Simulation summary

[r2SCAN+rVV10] amorphous HfO2 film surface with an areal OH density of 6.7/nm², reaction OH* + OctSH → C8H17S* + H2O (OctSH = 1-octanethiol), lateral cell area: 2.39 nm² (remark: one patch of a glass that a learned potential made): length of the new Hf-S bond in the product = 2.54 Å